Calculated properties

Within r2SCAN with semicore states, an O atom (bonded to 2 In and 2 Zn at 1.92 to 2.30 Å) in amorphous InGaZnO₄ quenched at 270 K/ps (pristine structure from quench run 3) (remark: such values missed their lab check; a learned potential made the glass) is found to have a C_Q(¹⁷O) of 0.89 MHz.
Within r2SCAN meta-GGA, a silicon atom occupying an aluminum lattice site in wurtzite AlN (charge state -1) (remark: such values missed their lab check, which had only other elements) is found to have an initial-state EB(defective) − EB(pristine) for Al 2p, averaged over 2 atoms 2.5 Å from the defect center of -0.64 eV, an initial-state EB(defective) − EB(pristine) for Al 2p, averaged over 2 atoms 2.8 Å from the defect center of -0.24 eV, an initial-state EB(defective) − EB(pristine) for Al 2p, averaged over 2 atoms 3.1 Å from the defect center of -0.46 eV, an initial-state EB(defective) − EB(pristine) for Al 2p, averaged over 2 atoms 3.2 Å from the defect center of -0.45 eV, an initial-state Al 2p core-level binding energy shift relative to the pristine crystal for an atom 3.5 Å from the defect center of -0.65 eV and an initial-state EB(defective) − EB(pristine) for Al 2p, averaged over 2 atoms 3.6 Å from the defect center of -0.67 eV.